With rev-vdW-DF2, we obtain for Al–Br scission in adsorbed Al(N(CH<sub>3</sub>)<sub>2</sub>)2Br yielding surface-bound Al(N(CH<sub>3</sub>)<sub>2</sub>)2 and Br fragments on Al-terminated γ-TiAl(110) (remark: this method missed its lab check) an activation barrier from the adsorbed reactant of 0.31 eV and an energy of the transition state relative to the gas-phase reactant of -2.56 eV.